Computed values

* Ca2N2F (space group C2/c): r2SCAN meta-GGA ε$_1$ at 633 nm 2.2, imaginary dielectric function ε$_2$(633 nm) 0.21
* Sc$_2$HfAu$_3$ (space group Cmmm, orthorhombic): r2SCAN meta-GGA ε$_1$ at 633 nm -3.0, imaginary dielectric function ε$_2$(633 nm) 7.4
* La$_2$Rh$_3$Cu (space group R$\bar{3}$m, rhombohedral): r2SCAN meta-GGA ε$_1$ at 633 nm -3.0, imaginary dielectric function ε$_2$(633 nm) 27
* InSn2 (space group I4/mmm): r2SCAN meta-GGA ε$_1$ at 633 nm -43, imaginary dielectric function ε$_2$(633 nm) 28
* Ca2IrSn2 (space group C2/m): r2SCAN meta-GGA ε$_1$ at 633 nm 2.7, imaginary dielectric function ε$_2$(633 nm) 12
* Na2CdSn (space group P63/mmc): r2SCAN meta-GGA ε$_1$ at 633 nm 16, imaginary dielectric function ε$_2$(633 nm) 20
* ordered Ag$_3$In$_{0.5}$Ga$_{0.5}$ (space group P4/mmm, tetragonal): r2SCAN meta-GGA ε$_1$ at 633 nm -22, imaginary dielectric function ε$_2$(633 nm) 6.9
* CaLa$_2$As$_3$ (space group P$\bar{3}$m1, trigonal): r2SCAN+rVV10 ε$_1$ at 633 nm 3.3, imaginary dielectric function ε$_2$(633 nm) 5.6
* Ir$_3$Sn$_7$ (space group Im$\bar{3}$m, cubic): r2SCAN meta-GGA ε$_1$ at 633 nm 20, imaginary dielectric function ε$_2$(633 nm) 19
* ordered Mg$_7$Sn$_{0.5}$Si$_{0.5}$ (space group P$\bar{6}$m2, hexagonal): r2SCAN meta-GGA ε$_1$ at 633 nm -34, imaginary dielectric function ε$_2$(633 nm) 21
* ordered LaHf$_{0.5}$Zr$_{0.5}$Pt (space group Ibam, orthorhombic): r2SCAN meta-GGA ε$_1$ at 633 nm 0.93, imaginary dielectric function ε$_2$(633 nm) 19
* Sc3Al3C (space group Fd-3m): r2SCAN meta-GGA ε$_1$ at 633 nm 7.8, imaginary dielectric function ε$_2$(633 nm) 21
* BaMg$_2$IrGe (space group P4/mmm, tetragonal): r2SCAN meta-GGA ε$_1$ at 633 nm 9.7, imaginary dielectric function ε$_2$(633 nm) 13
* Sc$_3$Ru$_2$Zn (space group P4/mmm, tetragonal): r2SCAN meta-GGA ε$_1$ at 633 nm 3.8, imaginary dielectric function ε$_2$(633 nm) 14
* Ni21B6Sb2 (space group Fm-3m): r2SCAN meta-GGA ε$_1$ at 633 nm -4.2, imaginary dielectric function ε$_2$(633 nm) 18
* Y2Pd3Ga5 (space group Ibam): r2SCAN meta-GGA ε$_1$ at 633 nm -4.3, imaginary dielectric function ε$_2$(633 nm) 15